{"formula": "MgSnSTe", "sg": "R3m", "case": "(11-20) surface, 6.1 Å film", "xc": "r²SCAN", "electron affinity (EA) [eV]": 3.3}
{"formula": "monoclinic ordered Cd0.2Mg0.1Zn0.7Te", "sg": "Pm", "xc": "GGA-PBEsol", "harmonic average of the effective mass of holes over crystal directions [m_0]": 0.240, "ΔH_mix relative to CdZn4Te5 (R3m) and CdMg4Te5 (R3m) [meV atom⁻¹]": 5.026}